First-principles data

HSE06 run on Cu2ZnSiTe2S2 (C2) finished: calculated least direct gap = 1.63 eV